DFT results

At the HSE06 hybrid DFT level, the Ti_Hf–N_i center in monoclinic HfO2 (P2_1/c) (remark: Ti_Hf–N_i(+5) may not be converged; Ti_Hf–N_i can rearrange into a lower defect) shows a transition level above valence band (+5/+3) of 0.32 eV and a transition level below conduction band (+5/+3) of 5.37 eV.
According to r2SCAN meta-GGA, the CsTaB2O6(110) surface (Pmn2_1) (BO2-terminated, with 2 O beneath, from the bulk band edges) has an ionization potential of 6.28 eV.
At the HSE06 hybrid DFT level, the corundum-type Mg4Nb2O9(0001) surface (Mg-terminated, with 3 O beneath, from the bulk band edges) shows an ionization potential of 6.53 eV.
At the r²SCAN+rVV10 with HSE06 band edges level, Te_Cd in ordered CdTe0.25Se0.75 (Pmm2) (1a site at x = 0, y = 0, z = 0, growth conditions giving the lowest defect formation energy) shows a formation energy with Fermi level in mid gap of 1.64 eV.
According to r2SCAN meta-GGA, the N_O–V_Mg center in MgO (remark: N_O–v_Mg can rearrange into a lower defect) has a binding energy (positive if they attract) (N_O(+1) + v_Mg(0) → N_O–v_Mg(+1)) of 2.64 eV, a binding energy (positive if they attract) (N_O(+1) + v_Mg(-2) → N_O–v_Mg(-1)) of 1.42 eV, a binding energy (positive if they attract) (N_O(0) + v_Mg(-2) → N_O–v_Mg(-2)) of 0.29 eV and a binding energy (positive if they attract) (N_O(-1) + v_Mg(-2) → N_O–v_Mg(-3)) of -1.64 eV.
According to r2SCAN meta-GGA, neutral V_Si in Fe8Al2Si (C2/m) (Si-rich limit) (remark: ends as Fe on Si's site beside a vacancy of Fe) has a formation energy of 2.01 eV.
According to r²SCAN with HSE06 band edges, V_Zn in Zn2SnSiAs4 (I-4) (2a site at x = 0, y = 0, z = 0, growth conditions giving the lowest defect formation energy) (remark: further charges may be stable) has a formation energy with Fermi level at valence band top (charge +1) of 2.06 eV and a formation energy with Fermi level at valence band top (charge -2) of 2.55 eV.
According to r²SCAN with HSE06 band edges, C_As in chalcopyrite ZnGeAs2 (I-42d) (in the growth environment that most promotes this defect) has a formation energy with Fermi level in mid gap of 2.04 eV.
At the r2SCAN meta-GGA level, neutral V_Pt in WPt2 (Immm) (Pt-rich limit) shows a formation energy of 2.29 eV.
According to r2SCAN meta-GGA, neutral V_W in epsilon-Fe2N-type W2C (W-rich limit) has a formation energy of 1.40 eV.
According to r²SCAN with HSE06 band edges, Cr_Si in alpha-Si3N4 (6c (0.08, 0.51, 0)) has an emission width at 300 K (hole capture at charge -1) of 0.67 eV.
At the HSE06 hybrid DFT level, the wurtzite GaP(11-20) surface (P6_3mc) (GaP-terminated, with GaP beneath, from the bulk band edges) shows an ionization potential of 5.56 eV. Experimentally, GaP (F-43m) has an ionisation energy of 6.01 eV.
At the HSE06 hybrid DFT level, the Zn4InGaO7(0001) surface (P6_3/mmc) (terminated by a half-occupied layer of GaO, with O beneath, from the bulk band edges) shows an ionization potential of 7.13 eV.
According to r2SCAN meta-GGA, the (100) facet of celestine (SrSO4) (Pnma) (O-terminated, with S, 2 O and Sr beneath) has a surface energy of 0.75 J/m2.
According to r²SCAN+rVV10 with HSE06 band edges, La on Hg's site in Hg3CdS4 (I-42m) (site 4d at 0 0.5 0.25, in the growth that favours it most) has a formation energy with Fermi level at valence band top (charge +1) of 0.28 eV and a formation energy with Fermi level at valence band top (charge 0) of 1.09 eV.
According to HSE06 hybrid DFT, Te_Ti in CaTiTeO6 (P312) (remark: further charges may be stable) has a transition level above valence band (+2/0) of 2.97 eV and a transition level below conduction band (+2/0) of 1.32 eV.